Simulation summary

- magnesium zirconium nitride (MgZr$_2$N) [#166]: r2SCAN formation enthalpy -1.0 eV atom⁻¹
- Mg$_{15}$BeSi$_{16}$As$_{32}$ [#81]: r²SCANh formation enthalpy -0.4 eV atom⁻¹
- Sc2ZrC2 [R-3m]: r²SCAN+rVV10 formation enthalpy -0.7 eV atom⁻¹
- MnRh$_3$Ga$_4$ intermetallic [#139]: r2SCAN formation enthalpy -0.5 eV atom⁻¹